First-principles data

With DFT-PBEsol, we obtain for GaGeAs (R-3m) (on the lattice of GaGeSb) a lowest zone-center optical phonon frequency (negative if imaginary) of 52.77 cm-1.
Calculations on trigonal barium manganese tungsten oxide BaMnWO6 (P312) with PBEsol+U yield a magnetization M of 0.33 μ_B/atom.
With PBEsol+DMFT, we obtain for epsilon-FeSi (P213) a largest persistent d-electron local moment in the paramagnet of 0.296 μB and a highest instantaneous on-site magnetic moment of the d electrons of 1.622 μB.
Calculations on trigonal lithium tin nitride Li2SnN2 (P-3m1) with r2SCAN0 yield a calculated Eg (direct) of 4.504 eV.